First-principles data

| Formula | Space group | Theory | Cell volume per atom [Å^3/atom] |
|---|---|---|---|
| InGa2AlAs4 | Cm | DFT-PBE | 25.0 |
| Mo1 Nb1 S4 | #12 | PBE+D3(BJ) | 17.9 |